Computed values

Compound  System  Method  Remark  Nearest-neighbour O_ads–Ru_surf distance [Å]
atomic O on O-precovered Ru(10-15) (14.8 O/nm²)  periodic surface cell of 1.35 square nanometres  rev-vdW-DF2  the layer rearranges into a higher form than its reference, and a lower one may exist; the search may have missed a lower arrangement of the layer  1.89